{"formula": "HfB2O5", "sg": "P21/c", "case": "element: Hf", "xc": "r²SCAN", "mean Hf 4f7/2 core-level shift due to screening [eV]": 2.04}